methylated amorphous SiO2 as a model for SiOCH, with 2.8 Si–CH3 nm⁻² and 1.4 OH nm⁻², reaction AlH3(NMe3) → AlH3* + NMe3 (AlH3(NMe3) = trihydrido(trimethylamine)aluminium) at a full inhibitor layer of (dimethylamino)trimethylsilane (bound by SiMe3(NMe2) + H* → SiC3H9* + C2H7N; 0.7 per nm²), 1.45 nm² cell, gas at 10 Pa | transition-state theory on optB88-vdW//r²SCAN+rVV10 (remark: not checked against measurements; no saddle was found; one patch of a glass that a learned potential made; the products lie above the transition state; the slab may have a lower form; with estimated vibrations) | log10 of the fraction of impinging molecules that react at 250 °C: -6.7
pristine TiN(100), reaction [C4H9S]* + WOCl4 → Cl* + [C4H9S]WOCl3 at a full inhibitor layer of butanethiol (bound by BuSH → C4H9S* + ½ H2; 5.6 per nm²), 1.78 nm² cell, gas at 10 Pa | transition-state theory on r²SCAN+rVV10 (remark: not checked against measurements; from a constrained structure, not a true saddle; the reference layer relaxed to a lower form; the top may be a constrained point on the way into the layer; with estimated vibrations) | log10 of the fraction of impinging molecules that react at 400 °C: -14.2
amorphous WO3 with 4.1 OH per nm² (a model of tungsten's native oxide), reaction Mo(PhEt)2 → Mo(PhEt)* + PhEt (Mo(PhEt)2 = bis(ethylbenzene)molybdenum), 1.46 nm² cell, gas at 10 Pa | transition-state theory on rev-vdW-DF2//r²SCAN+rVV10 (remark: this method missed its lab check on sticking probabilities; a lower path may exist; an upper limit; from a constrained structure, not a true saddle; its electronic state is in doubt; one patch of a glass that a learned potential made; with estimated vibrations) | log10 of the fraction of impinging molecules that react at 250 °C: -4.8
bare (110) face of tungsten, reaction Mo(PhEt)2 → C16H19Mo* + H* (by C-H scission; Mo(PhEt)2 = bis(ethylbenzene)molybdenum) at a full inhibitor layer of aniline (bound by aniline → C6H6N* + ½ H2; 2.7 per nm²), less one molecule per cell,, 1.48 nm² cell, gas at 10 Pa | transition-state theory on optB88-vdW//r²SCAN+rVV10 (remark: not checked against measurements; a structure isn't fully relaxed; with estimated vibrations) | log10 of the fraction of impinging molecules that react at 250 °C: 0.0
a-HfO2 with an OH site density of 6.7 sites/nm², reaction O-[C4H12NSi]* + HfCp(OMe)3 → O-Hf(C5H5)(OMe)2* + [C4H12NSi]OMe (HfCp(OMe)3 = (cyclopentadienyl)trimethoxohafnium) at a full inhibitor layer of bis(dimethylamino)dimethylsilane (bound by SiMe2(NMe2)2 + H* → SiC4H12N* + C2H7N; 1.7 per nm²), 1.19 nm² cell, gas at 10 Pa | transition-state theory on r²SCAN+rVV10 (remark: not checked against measurements; a higher saddle may lie on the way; no saddle was found; one patch of a glass that a learned potential made; the products lie above the transition state; with estimated vibrations) | log10 of the fraction of impinging molecules that react at 250 °C: -10.1
bare (010) surface plane of NiSi (Pnma indexing, shortest cell edge along b), reaction [C4H9S]* + MoCl5 → Cl* + [C4H9S]MoCl4 at a full inhibitor layer of butanethiol (bound by BuSH → C4H9S* + H*; 4.4 per nm²), 1.13 nm² cell, gas at 10 Pa | transition-state theory on rev-vdW-DF2//r²SCAN+rVV10 (remark: not checked against measurements; each molecule is taken to wait as the bound ion; from a constrained structure, not a true saddle; the products lie above the transition state; the slab has a lower form; with estimated vibrations) | log10 of the fraction of impinging molecules that react at 400 °C: -5.7
unpassivated a-Al2O3 slab without adsorbates, reaction Hf(OtBu)4 → Hf(OtBu)3* + OtBu* (Hf(OtBu)4 = tetrakis(tert-butoxo)hafnium), 1.11 nm² cell, gas at 10 Pa | transition-state theory on ωB97M-V//r²SCAN+rVV10 (remark: r2SCAN+rVV10 missed its lab check on sticking probabilities; an upper limit; no saddle was found; one patch of a glass that a learned potential made) | log10 of the fraction of impinging molecules that react at 250 °C: 0.0
wurtzite CoO(0001) with 5.7 bridging OH per nm² (a model of cobalt's native oxide), reaction Mo(C6H6)2 → Mo(C6H6)* + C6H6, 1.40 nm² cell, gas at 10 Pa | transition-state theory on HSE06-D3(BJ)//r²SCAN+rVV10 (remark: r2SCAN+rVV10 missed its lab check on sticking probabilities; a lower path may exist; a structure isn't fully relaxed) | log10 of the fraction of impinging molecules that react at 250 °C: -7.4